a free-standing (001) film of 10 cation layers cut from rutile (P42/mnm) TiO2 (2×2 cell, with 2 × (3 O replaced by 2 N) on each face per 84 Å² cell) was studied in r2SCAN+rVV10 (remark: not checked against measurements), where its change from the bulk in the spacing between cation layers 7 and 8 (counted from the face with the higher vacuum level) equals -0.6 %, its change from the bulk in the spacing between cation layers 8 and 9 (counted from the face with the higher vacuum level) equals 13.2 % and its change from the bulk in the spacing between cation layers 9 and 10 (counted from the face with the higher vacuum level) equals -37.3 %.